First-principles data

Within DFT-PBEsol, a bismuth adatom on palladium (100) is found to have a closest Pd separation at the energetically most favourable adsorption site of 2.66 Å, a vertical adatom height in the most favourable adsorption site, referenced to the clean surface's outermost atom of 1.80 Å, a Bader charge at the lowest-energy site of 0.58 e and an adatom spin moment magnitude (Hirshfeld) at the preferred adsorption site of 0.00 μB.